Simulation summary

We ran DFT-r2SCAN on Mo Σ5 (001) twist GB (bcc) with Ge (substituting on the most compressed Mo site, one solute atom per 0.99 nm²) (remark: this method missed its lab check) and found that its E_seg relative to a substitutional site in bulk Mo (negative if bound) is -0.54 eV.